DFT results

When La-substituted GaN in the layered hexagonal phase, kept flat, with La at 16.7% cation-site occupancy (stress-free, one quasi-random Ga40La8N48 cell) is calculated with r²SCAN+rVV10, the effective coordination number around Ga is 3.5, the mean interatomic distance from Ga to its bonded neighbors is 1.950 angstrom, the effective coordination number around La is 4.4, the mean interatomic distance from La to its bonded neighbors is 2.372 angstrom, the effective coordination number around N is 3.1 and the mean interatomic distance from N to its bonded neighbors is 1.956 angstrom.
When layered hexagonal (held flat) GaN with Mg on 4.17% of the cation sites and Si on 4.17% of the cation sites (stress-free, one quasi-random Ga44Mg2Si2N48 cell) is calculated with r²SCAN+rVV10, the effective coordination number around Ga is 3.6, the mean interatomic distance from Ga to its bonded neighbors is 1.941 angstrom, the effective coordination number around Mg is 4.1, the mean interatomic distance from Mg to its bonded neighbors is 2.057 angstrom, the effective coordination number around Si is 4.1 and the mean interatomic distance from Si to its bonded neighbors is 1.826 angstrom.
When Li/Nb co-substituted wurtzite GaN with cation-site fractions of 12.5% Li and 12.5% Nb (stress-free, one quasi-random Ga36Li6Nb6N48 cell) is calculated with r²SCAN+rVV10, the effective coordination number around Ga is 3.8, the mean interatomic distance from Ga to its bonded neighbors is 1.939 angstrom, the effective coordination number around Nb is 3.8, the mean interatomic distance from Nb to its bonded neighbors is 1.957 angstrom, the effective coordination number around Li is 3.7 and the mean interatomic distance from Li to its bonded neighbors is 2.021 angstrom.
When Mg/Si co-substituted wurtzite GaN with cation-site fractions of 16.7% Mg and 16.7% Si ((0001) film at -2% biaxial strain, one quasi-random Ga32Mg8Si8N48 cell) is calculated with r²SCAN+rVV10, the effective coordination number around Ga is 3.9, the mean interatomic distance from Ga to its bonded neighbors is 1.920 angstrom, the effective coordination number around Mg is 3.9, the mean interatomic distance from Mg to its bonded neighbors is 2.008 angstrom, the effective coordination number around Si is 3.9 and the mean interatomic distance from Si to its bonded neighbors is 1.759 angstrom.
When cubic zinc-blende Ga₀.₇₅Sc₀.₂₅N with 16.7% of the cations substituted by Lu (stress-free, one quasi-random Ga28Sc12Lu8N48 cell) is calculated with r²SCAN+rVV10, the effective coordination number around Ga is 4.0, the mean interatomic distance from Ga to its bonded neighbors is 1.973 angstrom, the effective coordination number around Sc is 4.0, the mean interatomic distance from Sc to its bonded neighbors is 2.079 angstrom, the effective coordination number around Lu is 4.0 and the mean interatomic distance from Lu to its bonded neighbors is 2.159 angstrom.
We ran r²SCAN+rVV10 on Zn/Hf co-doped zinc-blende GaN (16.7% Zn and 16.7% Hf, as fractions of cation sites) (stress-free, one quasi-random Ga32Zn8Hf8N48 cell) and found that its effective coordination number around Ga is 4.0, its mean interatomic distance from Ga to its bonded neighbors is 1.952 angstrom, its effective coordination number around Hf is 4.0, its mean interatomic distance from Hf to its bonded neighbors is 2.040 angstrom, its effective coordination number around Zn is 3.9 and its mean interatomic distance from Zn to its bonded neighbors is 2.034 angstrom.
We ran r²SCAN+rVV10 on wurtzite GaN with Li on 4.17% of the cation sites and Hf on 8.33% of the cation sites (stress-free, one quasi-random Ga42Hf4Li2N48 cell) and found that its effective coordination number around Ga is 4.0, its mean interatomic distance from Ga to its bonded neighbors is 1.948 angstrom, its effective coordination number around Hf is 4.0, its mean interatomic distance from Hf to its bonded neighbors is 2.036 angstrom, its effective coordination number around Li is 3.9 and its mean interatomic distance from Li to its bonded neighbors is 2.034 angstrom.
We ran r²SCAN+rVV10 on Ga-doped polar orthorhombic Hf₀.₅Zr₀.₅O₂ (Pca2₁) with Ga on 6.25% of cation sites and charge-compensating vacancies on 1.56% of O sites ((001) film at -3% biaxial strain, one quasi-random Hf15Zr15Ga2O63 cell) and found that its effective coordination number around Ga is 5.4, its mean interatomic distance from Ga to its bonded neighbors is 1.966 angstrom, its effective coordination number around Hf is 6.8, its mean interatomic distance from Hf to its bonded neighbors is 2.108 angstrom, its effective coordination number around Zr is 6.6 and its mean interatomic distance from Zr to its bonded neighbors is 2.115 angstrom.
When rock salt GaN with In on 50% of the cation sites (stress-free, one quasi-random Ga24In24N48 cell) is calculated with r²SCAN+rVV10, the effective coordination number around Ga is 4.8, the mean interatomic distance from Ga to its bonded neighbors is 2.080 angstrom, the effective coordination number around In is 5.8, the mean interatomic distance from In to its bonded neighbors is 2.287 angstrom, the effective coordination number around N is 5.0 and the mean interatomic distance from N to its bonded neighbors is 2.168 angstrom.
When rock salt GaN with Zn on 18.8% of the cation sites and compensating vacancies on 6.25% of the N sites (stress-free, one quasi-random Ga39Zn9N45 cell) is calculated with r²SCAN+rVV10, the effective coordination number around Ga is 5.3, the mean interatomic distance from Ga to its bonded neighbors is 2.072 angstrom, the effective coordination number around Zn is 5.3, the mean interatomic distance from Zn to its bonded neighbors is 2.170 angstrom, the effective coordination number around N is 5.5 and the mean interatomic distance from N to its bonded neighbors is 2.084 angstrom.
When cubic zinc-blende GaN with 25% of the cations substituted by Er (stress-free, one quasi-random Ga36Er12N48 cell) is calculated with r²SCAN+rVV10, the effective coordination number around Ga is 4.0, the mean interatomic distance from Ga to its bonded neighbors is 1.967 angstrom, the effective coordination number around Er is 4.0, the mean interatomic distance from Er to its bonded neighbors is 2.195 angstrom, the effective coordination number around N is 3.7 and the mean interatomic distance from N to its bonded neighbors is 1.998 angstrom.
When Zn/Ta co-doped rocksalt GaN with 4.17% Zn and 2.08% Ta on the cation sites (stress-free, one quasi-random Ga45Zn2TaN48 cell) is calculated with r²SCAN+rVV10, the effective coordination number around Ga is 5.9, the mean interatomic distance from Ga to its bonded neighbors is 2.106 angstrom, the effective coordination number around Ta is 6.0, the mean interatomic distance from Ta to its bonded neighbors is 2.091 angstrom, the effective coordination number around Zn is 6.0 and the mean interatomic distance from Zn to its bonded neighbors is 2.191 angstrom.
We ran r²SCAN+rVV10 on wurtzite-structure GaN with 8.33% of its cation sites occupied by In ((0001) film at 0% biaxial strain, one quasi-random Ga44In4N48 cell) and found that its effective coordination number around Ga is 4.0, its mean interatomic distance from Ga to its bonded neighbors is 1.948 angstrom, its effective coordination number around In is 4.0, its mean interatomic distance from In to its bonded neighbors is 2.113 angstrom, its effective coordination number around N is 3.9 and its mean interatomic distance from N to its bonded neighbors is 1.957 angstrom.
When Mg/Nb co-substituted wurtzite GaN with cation-site fractions of 33.3% Mg and 16.7% Nb (stress-free, one quasi-random Ga24Mg16Nb8N48 cell) is calculated with r²SCAN+rVV10, the effective coordination number around Ga is 3.8, the mean interatomic distance from Ga to its bonded neighbors is 1.952 angstrom, the effective coordination number around Nb is 3.9, the mean interatomic distance from Nb to its bonded neighbors is 1.951 angstrom, the effective coordination number around Mg is 3.9 and the mean interatomic distance from Mg to its bonded neighbors is 2.054 angstrom.
When zinc blende GaN with Lu on 8.33% of the cation sites (stress-free, one quasi-random Ga44Lu4N48 cell) is calculated with r²SCAN+rVV10, the effective coordination number around Ga is 4.0, the mean interatomic distance from Ga to its bonded neighbors is 1.951 angstrom, the effective coordination number around Lu is 4.0, the mean interatomic distance from Lu to its bonded neighbors is 2.141 angstrom, the effective coordination number around N is 3.9 and the mean interatomic distance from N to its bonded neighbors is 1.960 angstrom.
We ran r²SCAN+rVV10 on GaN in the B4 (wurtzite) structure ((0001) film at -3% biaxial strain) and found that its effective coordination number around Ga is 4.0, its mean interatomic distance from Ga to its bonded neighbors is 1.915 angstrom, its effective coordination number around N is 4.0 and its mean interatomic distance from N to its bonded neighbors is 1.915 angstrom.
We ran r²SCAN+rVV10 on Mg/Zr co-substituted wurtzite GaN with cation-site fractions of 16.7% Mg and 16.7% Zr ((0001) film at 0% biaxial strain, one quasi-random Ga32Mg8Zr8N48 cell) and found that its effective coordination number around Ga is 3.9, its mean interatomic distance from Ga to its bonded neighbors is 1.956 angstrom, its effective coordination number around Mg is 4.0, its mean interatomic distance from Mg to its bonded neighbors is 2.064 angstrom, its effective coordination number around Zr is 3.9 and its mean interatomic distance from Zr to its bonded neighbors is 2.064 angstrom.
When wurtzite GaN with Gd on 33.3% of the cation sites ((0001) film at -1% biaxial strain, one quasi-random Ga32Gd16N48 cell) is calculated with r²SCAN+rVV10, the effective coordination number around Ga is 3.9, the mean interatomic distance from Ga to its bonded neighbors is 1.968 angstrom, the effective coordination number around Gd is 4.0, the mean interatomic distance from Gd to its bonded neighbors is 2.255 angstrom, the effective coordination number around N is 3.5 and the mean interatomic distance from N to its bonded neighbors is 2.015 angstrom.
We ran r²SCAN+rVV10 on Li/Nb co-substituted wurtzite GaN with cation-site fractions of 16.7% Li and 16.7% Nb (stress-free, one quasi-random Ga32Li8Nb8N48 cell) and found that its effective coordination number around Ga is 3.8, its mean interatomic distance from Ga to its bonded neighbors is 1.939 angstrom, its effective coordination number around Li is 3.7, its mean interatomic distance from Li to its bonded neighbors is 2.034 angstrom, its effective coordination number around Nb is 3.8 and its mean interatomic distance from Nb to its bonded neighbors is 1.949 angstrom.
We ran r²SCAN+rVV10 on wurtzite-structure GaN with 41.7% of its cation sites occupied by Sc ((0001) film at -1% biaxial strain, one quasi-random Ga28Sc20N48 cell) and found that its effective coordination number around Ga is 4.0, its mean interatomic distance from Ga to its bonded neighbors is 1.958 angstrom, its effective coordination number around Sc is 4.0, its mean interatomic distance from Sc to its bonded neighbors is 2.070 angstrom, its effective coordination number around N is 3.9 and its mean interatomic distance from N to its bonded neighbors is 1.997 angstrom.
When rock salt-type AlN:Ga (83.3% of cations) (stress-free, one quasi-random Ga40Al8N48 cell) is calculated with r²SCAN+rVV10, the effective coordination number around Ga is 6.0, the mean interatomic distance from Ga to its bonded neighbors is 2.098 angstrom, the effective coordination number around Al is 6.0, the mean interatomic distance from Al to its bonded neighbors is 2.057 angstrom, the effective coordination number around N is 6.0 and the mean interatomic distance from N to its bonded neighbors is 2.090 angstrom.
When polar o-Hf₀.₅Zr₀.₅O₂ co-doped with cation-site Ga (6.25%) and anion-site F (3.12%) (stress-free, one quasi-random Hf15Zr15Ga2O62F2 cell) is calculated with r²SCAN+rVV10, the effective coordination number around Ga is 4.7, the mean interatomic distance from Ga to its bonded neighbors is 1.971 angstrom, the effective coordination number around Hf is 6.6, the mean interatomic distance from Hf to its bonded neighbors is 2.128 angstrom, the effective coordination number around Zr is 6.7 and the mean interatomic distance from Zr to its bonded neighbors is 2.139 angstrom.
When (Be, O)-codoped rock-salt GaN with 8.33% of the cations replaced by Be and 8.33% of the anions by O (stress-free, one quasi-random Ga44Be4N44O4 cell) is calculated with r²SCAN+rVV10, the effective coordination number around Ga is 5.9, the mean interatomic distance from Ga to its bonded neighbors is 2.093 angstrom, the effective coordination number around Be is 3.0, the mean interatomic distance from Be to its bonded neighbors is 1.715 angstrom, the effective coordination number around N is 5.4 and the mean interatomic distance from N to its bonded neighbors is 2.054 angstrom.
We ran r²SCAN+rVV10 on cubic zinc-blende GaN with 50% of the cations substituted by Er (stress-free, one quasi-random Ga24Er24N48 cell) and found that its effective coordination number around Ga is 4.0, its mean interatomic distance from Ga to its bonded neighbors is 1.987 angstrom, its effective coordination number around Er is 4.0, its mean interatomic distance from Er to its bonded neighbors is 2.215 angstrom, its effective coordination number around N is 3.6 and its mean interatomic distance from N to its bonded neighbors is 2.068 angstrom.